## HfAl2Si (Cmcm)
r2SCAN meta-GGA results
hyperbolic window width: 0.00 eV
mean interband ε″ (800–2500 nm): 34

## La8Zn (I4/mmm)
r2SCAN meta-GGA results
intraband plasma frequency: 3.31 eV
rms band velocity at the Fermi level: 3.24 ×10⁵ m/s
interconnect figure of merit ρλ: 15.5 ×10⁻¹⁶ Ω m²
ħω_p,min: 3.00 eV
Drude plasma energy (maximum over directions): 3.87 eV
figure of merit ρλ along the optimal transport axis: 11.8 ×10⁻¹⁶ Ω m²